Task: estimate the DFT (r2SCAN) result for Hf₈TeSeS₂ [Imm2].
Answer: electronic density of states near the Fermi level (within about 0.4 eV) 0.406 states/eV per atom, frequency of the highest optical mode at Γ in the computed cell 321.1 cm^-1 and Hf₄SeS–Hf₄TeS mixing energy (P6̄m2 endmembers as reference) 13.35 meV/atom

Q: What does DFT (PBEsol) give for TaTiHf₄Si₄ [P4/m]?
A: The electronic density of states near the Fermi level (within about 0.4 eV) is 0.620 states/eV per atom, the Hill shear modulus is 112.6 GPa, the Hill-averaged Young's modulus is 274.9 GPa, the elastic constant C11 is 324.9 GPa, the elastic constant C12 is 80.42 GPa and the elastic constant C13 is 109.1 GPa.

Q: What does PBEsol+SOC give for Ir₄Ni [I4/m]?
A: The electronic density of states near the Fermi level (within about 0.4 eV) is 1.164 states/eV per atom.

Q: What does DFT (LDA) give for palladium [Fm3̄m]?
A: The electronic density of states near the Fermi level (within about 0.4 eV) is 1.815 states/eV per atom.